First-principles data

At the SevenNet-l3i5 (machine-learned potential) level, TiCr3CuTe8 (R3m) shows a modulus of rigidity (Hill average) of 12.42 GPa, an E_VRH of 33.22 GPa, a maximum zone-centre vibrational frequency of the computational cell of 230.8 cm^-1, an alloy formation enthalpy from the F-43m parent compounds Ti4CuTe8 and Cr4CuTe8 of -2.644 meV atom⁻¹, a Poisson's ratio (Voigt–Reuss–Hill average) of 0.337 and a vL (polycrystal) of 2.844 km s⁻¹. According to PET-MAD-S 1.6 (machine-learned potential), ZrIrAs (#187) has a bulk modulus K of 186 GPa. According to HSE06, the O(N) defect (next to 3 Nb and 3 Ta) in Ta2Nb3CN4 (#187) (1 out of 16) has a substitutional energy of -1.7 eV. At the vdW-DF2 level, the (10-10) ZrNiGa surface (#189) (d_slab = 17.7 Å) shows a work function Φ of 4.1 eV. According to r²SCAN, the (100) Co3Pd surface (#139) (d_slab = 5.4 Å) has a γ_surf of 2.2 J/m². At the r²SCAN+SOC level, the (100) SrRhGa3 surface (#107) (d_slab = 8.7 Å) shows a density of states N(E) averaged over approximately EF ± 0.2 eV of 0.587 states/eV per atom. According to mBEEF, the (001) Y2Al3Si2 surface (#12) (d_slab = 12.9 Å) has a density of states N(E) averaged over approximately EF ± 0.2 eV of 0.359 states/eV per atom. At the optPBE-vdW level, the neutral V(Hf) defect in HfTiMoCu (#99) (32 atoms per supercell) shows a density of states N(E) averaged over approximately EF ± 0.4 eV of 0.931 states/eV per atom. According to r²SCAN, the (110) La3Pt2NiZnSn2 surface (#38) (d_slab = 7.8 Å) (remark: doubtful: the average over energy may be far from the value at the Fermi level itself, and can even change the other way) has a density of states N(E) averaged over approximately EF ± 0.2 eV of 0.511 states/eV per atom. At the HISS level, the (100) surface of EuGa4 (I4/mmm) (4.3 Å film) (remark: doubtful: it includes the strain energy of another functional's geometry) shows a γ_surf of 0.9 J/m². According to PBEsol, LiZrSe2 (#164) has a formation energy per atom of -1.4 eV atom⁻¹. According to PBEsol, the (110) TaMo surface (#99) (d_slab = 6.8 Å) has a γ_surf of 3.1 J/m². According to WC, UNi2P2 (I4/mmm) has a density of states N(E) averaged over approximately EF ± 0.4 eV of 1.619 states/eV per atom and a maximum local spin moment of 0.000 μB. At the r²SCAN level, the neutral V(Sb) defect in LiScRhSb (#216) (64 atoms per supercell) shows an average outward breathing displacement of the defect's nearest neighbours of -0.491 Å and a largest displacement of a host atom of 1.067 Å. At the SevenNet-l3i5 (machine-learned potential) level, ordered Nb4B2SnSe0.5S0.5 (#44) shows a cell volume per atom of 16 A^3/atom. At the optB86b-vdW level, Cu3Au-type Ni3In shows a density of states N(E) averaged over approximately EF ± 0.4 eV of 1.149 states/eV per atom, a near-EF spin polarization of -24.48 % and a maximum local spin moment of 0.224 μB. According to EAM (force field), the (10-10) FeCo4Pt surface (#191) (d_slab = 6.9 Å) has a γ_surf of 2.3 J/m². At the PBEsol level, InAl2NP2 (I-4m2) shows a formation energy per atom of -0.5 eV atom⁻¹. According to PBEsol, the (001) surface of CrCo4 (I4/m) (6.9 Å film) (remark: doubtful) has a net magnetization of 0.7 Bohr magnetons per atom. At the HSE06 level, the (10-11) Ta6NbCo6 surface (#166) (d_slab = 4.2 Å) (remark: doubtful) shows a work function Φ of 4.2 eV. At the HSE12s level, Mg2AuAg (#123) shows a density of states N(E) averaged over approximately EF ± 0.4 eV of 0.248 states/eV per atom. According to HSE06, Y4Os2Ni2SiGe7 (Cm) has a formation energy per atom of -0.7 eV atom⁻¹. According to HSEsol, a (110)-oriented film of MoIr (approximately 10 Å thick, {100} in cubic notation) has a computed energy gap of 0.0 eV. According to PBEsol+SOC, the Fe(Ti) defect in geikielite (magnesium titanium trioxide) (1 out of 8) has a maximum absolute site-resolved orbital moment m_orb of 0.385 μB.